First-principles data

## Sr2TiWO6 (No. 2)
r²SCAN+U results
shear modulus: 48.4 GPa
tensile modulus: 133 GPa
Poisson's ratio σ: 0.38
crystal density: 6.73 g/cm³
K: 181 GPa
A^U: 7.3

## YAg2Zn (No. 63)
r2SCAN results
interband ε_2 at 0.5 eV: 82
interband ε_2 at 0.75 eV: 58
interband ε_2 at 1 eV: 35
interband ε_2 at 1.25 eV: 23
interband ε_2 at 1.5 eV: 16
interband ε_2 at 2 eV: 9.2

## RuVCl6 (No. 157)
r²SCAN+U+rVV10 results
average net Bader charge per Ru atom: 1.17 e
average net Bader charge per V atom: 1.70 e
average net Bader charge per Cl atom: -0.48 e

## Ca2ScAu2 (No. 127)
r2SCAN results
plasma energy ħω_p: 2.60 eV
root-mean-square Fermi velocity: 2.93 ×10⁵ m/s
ρ_0 × λ: 23.6 ×10⁻¹⁶ Ω m²
ω_p,min: 2.36 eV
Drude plasma energy (maximum over directions): 3.03 eV
ρ × λ (best axis): 17.9 ×10⁻¹⁶ Ω m²

## Ag2AuZnGa (No. 11)
r2SCAN results
d_NN(Au–Ga): 2.74 Å
d_NN(Zn–Ga): 2.76 Å
Ag–Ag nearest-neighbor distance: 2.79 Å

## NbNiTe5 (No. 63)
r²SCAN+rVV10 results
real dielectric function ε_1(633 nm): 2.5
imaginary permittivity ε″ at 633 nm: 15

## NiRuSb4 (P2/m)
r2SCAN results
V_zz(Ni): 1.81 ×10²¹ V/m²
EFG asymmetry (Ni): 0.55
unsigned quadrupole coupling constant (QCC) of Ni: 7.10 MHz
highest Ni NQR frequency: 3.72 MHz
V_zz(Ru): 11.3 ×10²¹ V/m²
EFG asymmetry (Ru): 0.61

## Pb5(PO4)3F (P63/m)
r2SCAN results
CBM effective mass: 1.50 m_0